First-principles data

Within rev-vdW-DF2, Na2HF [P4/mmm] is found to have a Debye temperature from elastic constants of 496.5 K.
Sc2GaAlO6 [R3] was studied in SevenNet-0+D3(BJ) (machine-learned potential), where its Debye temperature from elastic constants equals 650.7 K.
Within rigid-ion Morse (force field), SnZr2GeO8 [Immm] is found to have a Debye temperature from elastic constants of 661.1 K.
Within optB88-vdW, In4Sb3As [P-43m] (remark: doubtful: the k-mesh, or the interpolation on it, may be too coarse) is found to have a Debye temperature from elastic constants of 163.1 K.
PdNiGeSi [Pmc21] was studied in DFT-PBEsol, where its Debye temperature from elastic constants equals 421.6 K.
HfMgAs2 [I-42d] was studied in DFT-PBEsol, where its Debye temperature from elastic constants equals 157.6 K.
TiSn3O8 [C222] was studied in DFT-PBE, where its Debye temperature from elastic constants equals 420.3 K.
WCr2Si6 [C222] was studied in DFT-PBEsol, where its Debye temperature from elastic constants equals 689.5 K.
zinc-blende germanium carbide was studied in DFT-r2SCAN, where its Debye temperature from elastic constants equals 751.7 K.
Bi4Se3SCl4 [Pm] was studied in MACE-MPA-0+D3(BJ) (machine-learned potential), where its Debye temperature from elastic constants equals 142.3 K.
Within PET-OMAD-S (machine-learned potential), TiHf3Si2C6 [P31m] is found to have a Debye temperature from elastic constants of 389.5 K.
ScInGaAlO6 [R3] was studied in DFT-PBEsol, where its Debye temperature from elastic constants equals 613.8 K.
Within GFN1-xTB (tight binding), GeSi3 [C2/m] is found to have a Debye temperature from elastic constants of 455.2 K.
B4SbAs3 [P-43m] was studied in DFT (LDA), where its Debye temperature from elastic constants equals 622.1 K.
ZrW3O8 [P1] was studied in PET-OMat-S (machine-learned potential) (remark: doubtful: it relaxed to a cell whose proportions differ from the given one's by over 8%), where its Debye temperature from elastic constants equals 473.0 K.
Within PET-MAD-S 1.6 (machine-learned potential), Zn5Li [P-62m] is found to have a Debye temperature from elastic constants of 345.3 K.
SnSiGe2O8 [P-1] was studied in DFT-PBE, where its Debye temperature from elastic constants equals 688.2 K.
Within PET-OMat-S (machine-learned potential), In4P2AsSb [Cm] is found to have a Debye temperature from elastic constants of 239.2 K.
Within PET-MAD-S 1.6 (machine-learned potential), Ga2In2Sb3P [R3m] is found to have a Debye temperature from elastic constants of 226.5 K.
Within SevenNet-0+D3(BJ) (machine-learned potential), Ti3ZrS4O4 [Cm] is found to have a Debye temperature from elastic constants of 273.2 K.
TaRb2CsO8 [I-42m] was studied in DFT (LDA), where its Debye temperature from elastic constants equals 231.5 K.
Ge5C7 [Cm] was studied in PET-MAD-S 1.6 (machine-learned potential), where its Debye temperature from elastic constants equals 464.1 K.
Within DFT-PBE, Zr2HfN3 [Immm] is found to have a Debye temperature from elastic constants of 583.6 K.
Within MACE-MPA-0 (machine-learned potential), MgSiO3 [C2/m] is found to have a Debye temperature from elastic constants of 637.5 K. In experiments on MgSiO3 (enstatite, Pbca), the Debye temperature is 731 K (from elastic constants, from room-temperature mean sound velocity).
Within PET-OMat-S (machine-learned potential), Pd3PtGe4 [Cmc2_1] is found to have a Debye temperature from elastic constants of 277.9 K.
Cd2TeSe [P-4m2] was studied in PET-OMAD-S (machine-learned potential), where its Debye temperature from elastic constants equals 164.2 K.
Within DFT-PBE, Ag2CS3 [Cmc2_1] is found to have a Debye temperature from elastic constants of 174.4 K.
Li4Na3RbO4 [Pm] was studied in SevenNet-0 (machine-learned potential), where its Debye temperature from elastic constants equals 362.9 K.
Mg2AlIn [P2/m] was studied in rev-vdW-DF2, where its Debye temperature from elastic constants equals 271.4 K.
Within SevenNet-0 (machine-learned potential), Pb3SnSe2S2 [Pmm2] is found to have a Debye temperature from elastic constants of 139.2 K.
Cd2RbCsBr6 [Fm-3m] was studied in MACE-MPA-0 (machine-learned potential), where its Debye temperature from elastic constants equals 165.1 K.
CdSnAsP [Cc] was studied in PET-OMat-S (machine-learned potential), where its Debye temperature from elastic constants equals 250.0 K.